Computed values

compound	symmetry	functional	result
Zr12Al3Sb (zirconium aluminum antimonide)	Pmmm	r²SCAN	mean Zr Bader volume 19.8 Å3; mean Al Bader volume 25.3 Å3; mean Sb Bader volume 30.5 Å3
CoPdSn4 intermetallic	R-3m	r²SCAN	⟨q_Bader⟩(Co) -0.47 e; ⟨q_Bader⟩(Pd) -0.86 e; ⟨q_Bader⟩(Sn) 0.33 e
V2WSe2S4	P3m1	r²SCAN+rVV10	saturation magnetization 0.13 T; spin polarization ratio at the Fermi level -44 %
Nd5Co2O12	P1	r²SCAN+U	effective mass of holes at 6° to the a-axis 4.3 m₀; mh at 7° to the (001) plane normal 11 m₀; hole effective mass mh* at 13° from the b* axis 13 m₀
Na3Sr3GaP4 (sodium strontium gallium phosphide)	P63mc	r²SCAN+rVV10	pressure coefficient of the band gap dE_g/dP 3.5 meV/GPa; calculated hydrostatic deformation potential of the gap (dE_g/dlnV) -0.15 eV; calculated volume deformation potential of the minimum direct band gap -0.15 eV; K 41.9 GPa
Sr2Sb3 (strontium antimonide)	P21/c	r²SCAN+SOC	r2SCAN band gap with spin-orbit coupling 0.32 eV
CuMgMn4O8 (copper magnesium manganese oxide)	P1	r²SCAN+U	m(Cu) -0.68 μB
NaBiMoO4(SO4)	I-4	HSE06	calculated minimum direct band gap 4.78 eV; calculated band gap with SOC 3.97 eV; calculated smallest same-k valence-to-conduction gap with SOC 4.13 eV
KZnNpSe3 (potassium zinc neptunium selenide)	Cmcm	r²SCAN+rVV10	electron DOS effective mass 0.43 m₀; effective density of states in the conduction band at 300 K 7e+18 cm^-3; energy difference from the first conduction band to the next with the same spin 0.26 eV; energy separation to the opposite-spin conduction band minimum 0.14 eV; mh 0.83 m₀; DOS effective mass m*_DOS (holes) 1.7 m₀
Sn3(P2O7)2	P21/c	r²SCAN shifted to the HSE06 gap	direct absorption onset at α = 1 μm⁻¹ 4.86 eV; calculated energy difference ΔE (absorption onset minus band gap) 0.06 eV; direct absorption onset at α = 10 μm⁻¹ 4.90 eV; optical absorption coefficient for vertical transitions at a wavelength of 589 nm 0.00 per μm; ideal solar cell efficiency for a 0.5 μm thick absorber with direct absorption only 0.0 %
AcPd4Al intermetallic	Cmmm	r²SCAN	mean Ac Bader volume 23.5 Å3; mean Pd Bader volume 20.2 Å3; mean Al Bader volume 8.3 Å3
NaTlRuCl6 (sodium thallium ruthenium chloride)	C2	r²SCAN+rVV10	cell volume per atom 26.6 Å³/atom